First-principles data

amorphous SiO₂ surface carrying 4.1 × 10¹⁴ OH/cm², band of the symmetric Si-O stretch of O bonded to two Si (mixed with the Si-C stretch of CH2 bonded to C and Si; the lower in wavenumber of 2 such; one mode per cell) at the reacting site after the step O-H* + O-Si(nPr)Cl2* → (O)2Si(nPr)Cl* + HCl (earlier: Si(nPr)Cl3 binds at O-H and loses Cl as HCl), 1.5 nm² cell by rev-vdW-DF2 (remark: such values missed their lab check in r2SCAN+rVV10; one small patch, and a learned potential made the glass; the product may have lower forms; less sure, as it couples to atoms that were held) => harm. freq. 676 cm-1